Formula & Symmetry & Method & Shear modulus [GPa] & Young's modulus [GPa] & Poisson ratio & Density [g/cm³] & Hydrostatic bulk modulus [GPa] & Universal anisotropy index \\
\hline
C$_{10}$H$_8$Br$_2$N$_2$Pb & C2/c & r2SCAN+rVV10 & 3.1 & 8.5 & 0.38 & 2.86 & 10.9 & 6.9 \\